Simulation summary

Task: estimate the r2SCAN result for a Ni_Pd center (site 1 of 7) in orthorhombic Au3 Pd13 in Amm2 (site fraction 1/26) (remark: doubtful).
Answer: mean density of states in a window of roughly ±0.4 eV centred on E_F 1.157 states/eV per atom, spin polarisation near the Fermi level -39.23 % and total magnetization of the cell 10.06 μB

Task: estimate the HSEsol result for tetragonal In2 Pd5 Sc1 in I4/mmm.
Answer: mean density of states in a window of roughly ±0.4 eV centred on E_F 0.248 states/eV per atom

Q: What does r2SCAN+SOC give for As substituting for Si in Mg3Si2 in P4/mbm (1 in 16)?
A: The mean density of states in a window of roughly ±0.4 eV centred on E_F is 0.284 states/eV per atom.

Task: estimate the PBEsol result for a neutral Ag vacancy in Y4Ag in I4/m (25-atom cell).
Answer: mean density of states in a window of roughly ±0.4 eV centred on E_F 1.352 states/eV per atom